Calculated properties

Compound & Case & Functional & Remark & Separation of cation layers 1 and 2 (layer 1 outermost, mean of the two faces) [Å] & Separation of cation layers 2 and 3 (layer 1 outermost, mean of the two faces) [Å] & Separation of cation layers 3 and 4 (layer 1 outermost, mean of the two faces) [Å] \\
\hline
a free-standing (100) film of 6 cation layers cut from non-polar orthorhombic (Pbcn) ZrO2 & indexed on a 5.0 × 5.6 × 5.2 Å cell, with 1 × (O replaced by 2 F) on each face per 29 Å² cell & r²SCAN+rVV10 & not checked against measurements; the Pbcn crystal isn't quite a minimum & 2.364 & 2.595 & 2.389 \\